Mg₂Hg₄Se₃S₃ (space group P1)
functional: GGA-PBEsol
remark: doubtful: it relaxed to a cell whose proportions differ from the given one's by over 8%
formation energy: -0.6 eV/atom